Calculated properties

A (11-22) slab of Hf2Ni3Si (P63/mmc, no. 194) (non-spin-polarized) was studied in r2SCAN, where its surface energy equals 2.21 J/m². A neutral O vacancy in Ni3V2O8 (Cmce) (O-rich) was studied in r2SCAN+U, where its formation energy equals 4.98 eV.